Computed values

Calculations on the recoil ejection of MgF4 from the surface of F-modified MgO(100) (O → 2 F, 11.4 per nm²), initially bare (MgF4 with its shared ligands kicked outward normal to the surface, its Mg bonded to 1 surface F atoms and its F atoms making 7 bonds to surface Mg, Mg 0.45 Å under the uppermost atom, 1.41 nm², 0 K, one run at 23.88 eV recoil) with r2SCAN molecular dynamics (remark: the fragment may still share charge with the slab where its flight was stopped) yield a kinetic energy of the MgF4 along the normal (at 7.95 fs) of 21.70 eV, a kinetic energy of the MgF4 along the normal (at 15.8 fs) of 18.40 eV, a kinetic energy of the MgF4 along the normal (at 24.54 fs) of 15.28 eV, a kinetic energy of the MgF4 along the normal (at 34.27 fs) of 12.62 eV, a kinetic energy of the MgF4 along the normal (at 44.66 fs) of 10.44 eV and a kinetic energy of the MgF4 along the normal (at 57.92 fs) of 8.36 eV.